{"compound": "LaFe₄Si₄", "space_group": "No. 87", "method": "r²SCAN", "La 5d partial density of states at the Fermi level per eV per La atom": 0.44, "La 4f partial density of states at the Fermi level per eV per La atom": 0.15, "Fe 3d partial density of states at the Fermi level per eV per Fe atom": 1.01, "Si 3p partial density of states at the Fermi level per eV per Si atom": 0.18}
{"compound": "Ag₁₄ZnSi", "space_group": "No. 38", "method": "r²SCAN", "Ag 4d partial density of states at the Fermi level per eV per Ag atom": 0.046, "Zn 3d partial density of states at the Fermi level per eV per Zn atom": 0.007, "Si 3p partial density of states at the Fermi level per eV per Si atom": 0.61}
{"compound": "La₇In₃", "space_group": "No. 71", "method": "r²SCAN", "La 5d partial density of states at the Fermi level per eV per La atom": 1.04, "La 4f partial density of states at the Fermi level per eV per La atom": 0.12, "In 5s partial density of states at the Fermi level per eV per In atom": 0.018, "In 5p partial density of states at the Fermi level per eV per In atom": 0.33}
{"compound": "Rh3Pt3Zn2", "space_group": "Pmmm", "method": "r²SCAN", "Rh 4d partial density of states at the Fermi level per eV per Rh atom": 1.02, "Pt 5d partial density of states at the Fermi level per eV per Pt atom": 0.49, "Zn 3d partial density of states at the Fermi level per eV per Zn atom": 0.018}
{"compound": "Sr₂PdPt₃Ge₄", "space_group": "No. 115", "method": "r²SCAN", "Sr 4d partial density of states at the Fermi level per eV per Sr atom": 0.39, "Pd 4d partial density of states at the Fermi level per eV per Pd atom": 0.30, "Pt 5d partial density of states at the Fermi level per eV per Pt atom": 0.30, "Ge 4s partial density of states at the Fermi level per eV per Ge atom": 0.052, "Ge 4p partial density of states at the Fermi level per eV per Ge atom": 0.44}
{"compound": "ZrMnAs", "space_group": "No. 189", "method": "r²SCAN", "Zr 4d partial density of states at the Fermi level per eV per Zr atom": 0.70, "Mn 3d partial density of states at the Fermi level per eV per Mn atom": 0.60, "As 4s partial density of states at the Fermi level per eV per As atom": 0.008, "As 4p partial density of states at the Fermi level per eV per As atom": 0.071}
{"compound": "HfOs₂ Laves phase", "method": "r²SCAN", "Hf 5d partial density of states at the Fermi level per eV per Hf atom": 0.65, "Os 5d partial density of states at the Fermi level per eV per Os atom": 0.85}
{"compound": "Sc₃Mn₂Ga₆", "space_group": "No. 62", "method": "r²SCAN", "Sc 3d partial density of states at the Fermi level per eV per Sc atom": 0.65, "Mn 3d partial density of states at the Fermi level per eV per Mn atom": 0.65, "Ga 4s partial density of states at the Fermi level per eV per Ga atom": 0.026, "Ga 4p partial density of states at the Fermi level per eV per Ga atom": 0.20}
{"compound": "Hf₂Ni₂Cu", "space_group": "No. 127", "method": "r²SCAN", "Hf 5d partial density of states at the Fermi level per eV per Hf atom": 0.85, "Ni 3d partial density of states at the Fermi level per eV per Ni atom": 0.31, "Cu 3d partial density of states at the Fermi level per eV per Cu atom": 0.11}
{"compound": "MnRh2Ir", "space_group": "P4/mmm", "method": "r²SCAN", "Mn 3d partial density of states at the Fermi level per eV per Mn atom": 0.50, "Rh 4d partial density of states at the Fermi level per eV per Rh atom": 0.98, "Ir 5d partial density of states at the Fermi level per eV per Ir atom": 1.01}
{"compound": "ScZrPTe", "space_group": "No. 160", "method": "r²SCAN", "Sc 3d partial density of states at the Fermi level per eV per Sc atom": 0.23, "Zr 4d partial density of states at the Fermi level per eV per Zr atom": 0.39, "P 3p partial density of states at the Fermi level per eV per P atom": 0.018, "Te 5s partial density of states at the Fermi level per eV per Te atom": 0.002, "Te 5p partial density of states at the Fermi level per eV per Te atom": 0.025}
{"compound": "La₂PdZn₃", "space_group": "No. 69", "method": "r²SCAN", "La 5d partial density of states at the Fermi level per eV per La atom": 1.36, "La 4f partial density of states at the Fermi level per eV per La atom": 0.15, "Pd 4d partial density of states at the Fermi level per eV per Pd atom": 0.14, "Zn 3d partial density of states at the Fermi level per eV per Zn atom": 0.009}